Computed values

Rh3W [I4/mmm, tetragonal] by DFT (PBEsol) -> bulk modulus 317 GPa
Ti2Au2AlTl [P-4m2] by HISS -> bulk modulus 131 GPa
GaAlMg5Ca [C2/c, monoclinic] by PET-OMat-S (machine-learned potential) -> bulk modulus 37 GPa
Pt3Zr2Si4 [Cmce, orthorhombic] by DFT (PBEsol) -> bulk modulus 199 GPa
AuAgPt2W2 [Imma, orthorhombic] by EAM (force field) -> bulk modulus 149 GPa
Zn2Pb3S5 [C2/m, monoclinic] by MACE-MPA-0 (machine-learned potential) -> bulk modulus 30 GPa
Cd4SeTeS2 [Amm2, orthorhombic] by PET-OMAD-S (machine-learned potential) -> bulk modulus 52 GPa
BiCa4Te2I [I4/mmm, tetragonal] by PET-MAD-S 1.6 (machine-learned potential) -> bulk modulus 36 GPa
AlZnNi4 [C2/m, monoclinic] by DFT (PBEsol) -> bulk modulus 189 GPa
Ga4Mg2Ca3 [C2/m, monoclinic] by MACE-MPA-0 (machine-learned potential) -> bulk modulus 34 GPa
ZrZn2F8 [C2/m, monoclinic] by DFT (PBEsol) -> bulk modulus 70 GPa
W2S3Se [P2/m] by r2SCAN+D3(BJ) -> bulk modulus 60 GPa
GaPd2MgSr [I-4m2, tetragonal] by DFT (PBEsol) -> bulk modulus 73 GPa
Sr4Ba2Te5S [P-1, triclinic] by MACE-MPA-0 (machine-learned potential) -> bulk modulus 34 GPa
MoPt3 [P63/mmc] by DFT (PBEsol) -> bulk modulus 297 GPa
GaSrF5 [C2/c, monoclinic] by SevenNet-l3i5 (machine-learned potential) -> bulk modulus 69 GPa